Calculated properties

YBiIrO$_{6}$ (#163) by r2SCAN -> linear pressure coefficient of E$_{g}$ -49.9 meV/GPa, calculated band-gap deformation potential dE_g/d ln V 5.37 eV, calculated slope of the minimum direct gap vs. ln(V/V$_{0}$) 5.95 eV, fractional change in magnetic moment per fractional change in volume 0.95, K 108 GPa
GdNiIn$_{2}$ (#63) by r2SCAN -> fractional change in magnetic moment per fractional change in volume 0.04, K 84.9 GPa
PdPt$_{6}$Al (#123) by r2SCAN -> calculated band gap 0.0 eV
TiMo$_{2}$Ge$_{6}$ (#21) by r2SCAN -> titanium 3d density of states at the Fermi energy per eV per titanium atom 0.97, molybdenum 4d density of states at the Fermi energy per eV per molybdenum atom 0.65, germanium 4s density of states at the Fermi energy per eV per germanium atom 0.016, germanium 4p density of states at the Fermi energy per eV per germanium atom 0.073
RbKRuCl$_{6}$ (#149) by HSE06 -> calculated band gap 1.9 eV
Ti$_{5}$Ni$_{2}$Zn$_{4}$ (#55) by r2SCAN -> titanium 3d density of states at the Fermi energy per eV per titanium atom 0.98, nickel 3d density of states at the Fermi energy per eV per nickel atom 0.40, zinc 3d density of states at the Fermi energy per eV per zinc atom 0.016
Cs3YF7 (Cm) by r2SCAN -> EFG V$_{zz}$ (Y) 4.58 ×10²¹ V/m², η of the EFG at Y 0.06
HoCuS$_{2}$ (#62) by r2SCAN -> elastic stiffness constant C$_{44}$ 25.5 GPa, elastic stiffness constant C$_{55}$ 45.2 GPa, elastic stiffness constant C$_{66}$ 26.5 GPa
La$_{2}$YGaO (#123) by r2SCAN -> number of 4s electrons per gallium atom in filled states 1.2, centroid of the occupied Ga 4s PDOS (E$_{F}$ = 0) -5.94 eV, number of 4p electrons per gallium atom in filled states 2.2, centroid of the occupied Ga 4p PDOS (E$_{F}$ = 0) -1.56 eV, number of 2p electrons per oxygen atom in filled states 4.7, centroid of the occupied O 2p PDOS (E$_{F}$ = 0) -5.91 eV
Ca$_{3}$Cu$_{4}$Ge$_{4}$ (#71) by r2SCAN -> elastic stiffness constant C$_{11}$ 156 GPa, elastic stiffness constant C$_{12}$ 30.3 GPa, elastic stiffness constant C$_{13}$ 64.2 GPa, elastic stiffness constant C$_{22}$ 106 GPa, elastic stiffness constant C$_{23}$ 51.0 GPa, elastic stiffness constant C$_{33}$ 138 GPa
Ag$_{8}$GaAl$_{2}$ (#12) by r2SCAN -> Fermi-level density of states 0.27 per eV per atom
MgPd$_{2}$Zn$_{3}$ (#12) by r2SCAN -> palladium 4d density of states at the Fermi energy per eV per palladium atom 0.13, zinc 3d density of states at the Fermi energy per eV per zinc atom 0.006